Computed values

bare Ru(0001) vs. methylated amorphous SiO2 standing in for SiOCH, σ(Si-CH3) = 2.8 nm⁻², σ(OH) = 1.4 nm⁻², initial uptake of tricarbonyl(trimethylenemethane)ruthenium after the inhibitor trimethylamine (100 Pa; a layer with a one-molecule gap in each cell wherever it stays), P_prec = 10 Pa by transition-state theory on rev-vdW-DF2//r²SCAN+rVV10 (no better than guessing on published processes) (remark: this method missed its lab check on sticking probabilities; first steps on ideal surfaces, not a film's selectivity; one patch of a glass that a learned potential made; the slab may have a lower form; this approach missed its lab check on selectivity; uptake on Ru(0001) is rough; uptake on SiOCH may be too low) => log10 uptake rate on Ru(0001) minus log10 uptake rate on SiOCH at 150 °C 9.0